Simulation summary

HfTaW2O8 (P-1) by optB88-vdW → electronic density of states near the Fermi level (within about 0.4 eV) 0.482 states/eV per atom
fully lithiated graphite (LiC₆), neutral O at an interstitial site (Oᵢ), cell size N_atoms = 42 by DFT (PBEsol) (remark: doubtful) → electronic density of states near the Fermi level (within about 0.4 eV) 0.141 states/eV per atom
Ru-Cu-Al compound RuCuAl₄ (#97) by rev-vdW-DF2 → electronic density of states near the Fermi level (within about 0.4 eV) 0.487 states/eV per atom
LiMgPtSn (F-43m), neutral Pt vacancy, 32-atom cell by DFT (PBEsol) → electronic density of states near the Fermi level (within about 0.4 eV) 0.269 states/eV per atom
NiAs-type CrSb (#194), (11-20) facet, 8.0 Å thick film by revPBE → electronic density of states near the Fermi level (within about 0.4 eV) 0.572 states/eV per atom, spin polarization ratio near the Fermi energy 42.68 %, maximum atom-resolved spin moment 3.732 Bohr magnetons
ZrNb₂Mo₃C₆ (zirconium niobium molybdenum carbide) (#10) by DFT (PBE) → electronic density of states near the Fermi level (within about 0.4 eV) 0.432 states/eV per atom
3R-CaSi₂ (#166), at a (0001) biaxial strain of -1.2% by r2SCAN meta-GGA → electronic density of states near the Fermi level (within about 0.4 eV) 0.166 states/eV per atom
Pt-Ni-Al compound PtNi₃Al₄ (#12), Ir substituting for Pt (Ir_Pt), on 1 of 4 sublattice sites by DFT (PBE) → electronic density of states near the Fermi level (within about 0.4 eV) 0.411 states/eV per atom
Zr-Ga compound Zr₂Ga (#140), neutral antisite Ga on the Zr sublattice (Ga_Zr), cell size N_atoms = 24 by PW91 → electronic density of states near the Fermi level (within about 0.4 eV) 0.970 states/eV per atom
α-WSi₂, Hf substituting for W (Hf_W), on 1 of 9 sublattice sites by DFT (PBE) → electronic density of states near the Fermi level (within about 0.4 eV) 0.206 states/eV per atom
Pt-Mn compound PtMn (#123), neutral Mn vacancy (V_Mn), cell size N_atoms = 32 by DFT (PBE) → electronic density of states near the Fermi level (within about 0.4 eV) 0.570 states/eV per atom, spin polarization ratio near the Fermi energy 3.76 %, net spin magnetization integrated over the cell 4.24 Bohr magnetons, maximum atom-resolved spin moment 3.712 Bohr magnetons
Li-Hg compound LiHg₃ (#194), neutral B at an interstitial site (Bᵢ), (0001)-oriented, in-plane biaxial strain of +1.2%, supercell size 24 atoms by DFT (PBE) → electronic density of states near the Fermi level (within about 0.4 eV) 0.298 states/eV per atom
zinc blende GaBi by DFT (PBEsol) → electronic density of states near the Fermi level (within about 0.4 eV) 0.124 states/eV per atom
SnPtSSe3 (P3m1) by DFT-LDA → electronic density of states near the Fermi level (within about 0.4 eV) 0.193 states/eV per atom
Sn₂Si₃C₄Ge (#8) by r2SCAN+rVV10+SOC → electronic density of states near the Fermi level (within about 0.4 eV) 0.094 states/eV per atom
Sc3B5As8 (Pm) by r2SCAN meta-GGA → electronic density of states near the Fermi level (within about 0.4 eV) 0.248 states/eV per atom